Calculated properties

free-standing ZrO2 slab (parent phase: antipolar orthorhombic Pbca, orientation: (100), cation layers: 6), orientation given for a 10.1 × 5.3 × 5.1 Å bulk cell, excess oxygen bound as peroxide, 1 O per 27 Å² cell on each surface
functional: r2SCAN+rVV10
remark: not checked against measurements; the k-mesh can miss a band edge
electron affinity (from the bulk band edge, mean of both faces): 3.46 eV

freestanding Hf0.5Zr0.5O2 membrane with (011) faces and 8 cation layers, derived from the centrosymmetric Pbcn polymorph, pristine surface, alternating planes of hafnium and zirconium, indexed using lattice parameters 4.9, 5.7 and 5.2 Å
functional: one-shot HSE06 on r2SCAN+rVV10 orbitals and geometries
remark: not checked against measurements; the k-mesh can miss a band edge
electron affinity (from the bulk band edge, face with the higher vacuum level): 2.34 eV
electron affinity (from the bulk band edge, face with the lower vacuum level): 2.06 eV

(111) slab in vacuum with 5 cation layers cleaved from bulk cubic HfO2 (space group P-43m), at +1.5% biaxial strain, bare, held to its symmetry
functional: r2SCAN+rVV10
remark: not checked against measurements; keeps its phase only while its symmetry is held; the k-mesh can miss a band edge
electron affinity (from the bulk band edge, polarization's positive face): 2.73 eV
electron affinity (from the bulk band edge, polarization's negative face): 2.69 eV

substrate-free TiO2 film (tetragonal rutile, P42/mnm) with (101) orientation and 6 layers of cations, after in-plane lattice relaxation, areas referred to the as-cut slab, bare surfaces
functional: one-shot HSE06 on r2SCAN+rVV10 orbitals and geometries
remark: not checked against measurements; one-shot gaps come out too wide in this compound; the k-mesh can miss a band edge
electron affinity (from the bulk band edge, mean of both faces): 3.77 eV